1. Mn2Fe9Hg3 (space group P4/mmm): r²SCAN (remark: the magnetic order is undecided) magnetic moment 0.00 μB/atom